Simulation summary

| compound | case | theory | remark | ⁷¹Ga quadrupolar coupling constant C_Q [MHz] | η (EFG) |
|---|---|---|---|---|---|
| amorphous InGaZnO₄ with a low mass density of 5.24 g cm⁻³ | Ga atom (with a share of the trapped electrons; neighbours O at 1.87, 1.88 and 1.92 Å; nearest metal Ga at 2.57 Å; 1.5 Å from the defect) at an O vacancy (charge 0; the missing O was bonded to 2 Ga and 2 Zn; nearest metals Ga at 1.5 Å, Ga at 1.6 Å, Zn at 2.5 Å, Zn at 3.3 Å and Zn at 3.6 Å) | r²SCAN | such values missed their lab check; a learned potential made the glass | 20.8 | 0.67 |